First-principles data

1. SeSn3Te2 (P-3m1, no. 164), uniaxial strain ε = +1% along [0001]: LDA theoretical electronic band gap 0.00 eV
2. C10H14O4Pt (P-1, no. 2), +0.5% (001) biaxial strain: GLLB-SC theoretical electronic band gap 3.90 eV